DFT results

crystal, space group, method, computed electronic band gap [eV]
HfTiTa2Si2, Fmm2, r2SCAN, 0.00